Computed values

* YMg₁₁In [C2/m]: r2SCAN plasma frequency 4.32 eV, rms Fermi velocity 7.04 ×10⁵ m/s, resistivity times mean free path 19.9 ×10⁻¹⁶ Ω m², lowest plasma frequency 3.78 eV, highest plasma frequency 5.20 eV, resistivity times mean free path along best axis 14.4 ×10⁻¹⁶ Ω m²
* NpBeP [P6₃/mmc]: r2SCAN states at the Fermi level per eV per atom of its element (Np 6d) 0.27, states at the Fermi level per eV per atom of its element (Np 5f) 0.51, states at the Fermi level per eV per atom of its element (P 3p) 0.079
* YPt₂GaGe [P4/nmm]: r2SCAN states at the Fermi level per eV per atom of its element (Y 4d) 0.67, states at the Fermi level per eV per atom of its element (Pt 5d) 0.43, states at the Fermi level per eV per atom of its element (Ga 4s) 0.026, states at the Fermi level per eV per atom of its element (Ga 4p) 0.31, states at the Fermi level per eV per atom of its element (Ge 4s) 0.033, states at the Fermi level per eV per atom of its element (Ge 4p) 0.42
* C5H2N2O6U [C2/c]: r2SCAN+rVV10 hole density of states mass 17 m_e, effective density of valence states at 300 K 1.7e+21 per cm³, distance to the next valence band 0.00 eV
* Na₃Li₂AgCl₆ [C2/m]: r2SCAN hole mass (at 4° from [101]) 2.2 m_e, hole mass (along b) 6.6 m_e, hole mass (at 4° from [10−1]) 41 m_e
* La₂Pt₄InSi₃ [P4̄m2]: r2SCAN formation energy -1.09 eV/atom
* BaSr8Au4 [C2/m]: r2SCAN states at the Fermi level 0.67 per eV per atom
* SrCoRhAs₂ [I4̄m2]: r2SCAN field gradient Vzz (Sr) -1.97 ×10²¹ V/m², field gradient's asymmetry (Sr) 0.03, quadrupole coupling size (Sr) 14.5 MHz, highest NQR line (Sr) 2.42 MHz, field gradient Vzz (Co) 0.99 ×10²¹ V/m², field gradient's asymmetry (Co) 0.03
* Ag2In3Ga9 [Immm]: r2SCAN volume 19.8 Å³/atom
* RbAgMnCl₅ [C2/c]: r2SCAN+U+rVV10 field gradient Vzz (Mn) -2.50 ×10²¹ V/m², field gradient's asymmetry (Mn) 0.67, quadrupole coupling size (Mn) 20.0 MHz, highest NQR line (Mn) 5.58 MHz
* Hf₅Zr₃N₂ [Ibam]: r2SCAN volume 18.6 Å³/atom
* NH₄AlBP₂O₈(OH) [P2₁/c]: r2SCAN electron effective mass 0.59 m_e